DFT results

crystal; space group; system; method; result; observed
tetragonal CaLaO₂; I4₁/amd, #141; -; r2SCAN, from the optical spectrum; plasma frequency of the Drude term 4.84 eV; -
orthorhombic TaAlSi; Fdd2, #43; (110) surface; r²SCAN; surface formation energy 2.1 J m-2; -
orthorhombic BeAs; Cmcm, #63; -; r²SCAN; volume 18 Å^3/atom; -
monoclinic La₂Cu₂O₅; C2/c, #15; -; r2SCAN+U; "modulus of rigidity (G) 63.8 GPa; elastic modulus 167 GPa"; -
Bi2MgO4; P42/mbc; -; r²SCAN; total magnetic moment per atom 0.0 μ_B/atom; -
trigonal ZnGe₄Te₅; P3m1, #156; (011̄3) surface; r²SCAN; surface formation energy 0.3 J m-2; -
cubic aluminium antimonide; -; -; r2SCAN+rVV10; compression modulus 57 GPa; bulk modulus = 57.3 GPa (4-coordinated)
hexagonal barium polonide; P6₃/mmc, #194; -; r2SCAN+rVV10; "crystal density 6.25 g cm⁻³; E_compound − E_competing phases 40 meV atom⁻¹; cohesive energy (E_coh) 4.16 eV/atom"; BaPo (halite type, Fm-3m): density = 6.3 g/cm³